Relaxed structures from a DFT study of the gas-phase ligand exchange AlF3 + GeH4 → AlHF2 + GeH3F

They can include metastable forms and fragments. Learned potentials proposed many of the starting structures.

The reactants' complex (1 Al, 3 F, 1 Ge and 4 H atoms, singlet), relaxed in ωB97X-D3(BJ):
9
pbc="F F F"
Al 1.55 0.119 -0.249
F 1.388 1.199 -1.485
F 1.378 0.684 1.296
F 2.415 -1.26 -0.495
Ge -1.399 -0.103 0.229
H -2.489 -0.639 -0.697
H -1.485 -0.661 1.643
H -1.254 1.411 0.163
H -0.104 -0.75 -0.405
